Computed values

NH2/NH-bearing a-Si3N4 + 3.4 HF(ads)/nm² in a rearranged geometry, surface area of 1.16 nm² per cell; r2SCAN+rVV10 (remark: a rebuilt layer, which a real surface needn't reach; one patch of a glass that a learned potential made; the starting surface has a lower form); avg. Bader partial charge, surface N carrying 1 added H, after modification -1.91 e